Simulation summary

crystal  case  theory  remark  ¹⁷O quadrupolar coupling constant C_Q [MHz]
amorphous InGaZnO$_4$  O atom (bonded to 1 In and 3 Zn; 3.18 Å from the defect) at interstitial H (charge +1; as a hydroxyl; nearest metals Ga at 2.5 Å, Zn at 2.5 Å, Zn at 2.7 Å, Ga at 2.8 Å and Ga at 3.0 Å)  HSE06 on r2SCAN geometries  such values missed their lab check; a learned potential made the glass; includes a lasting rearrangement of the glass  -1.45